Simulation summary

According to DFT-HSE06, Sb on C's site in 3C-SiC (space group F-43m) (charge +1) has a distance from Sb to Si (the 4 nearest Si) of 2.29 Å and a stretching force constant between Sb and Si (the 4 nearest Si) of 18.9 eV/Å².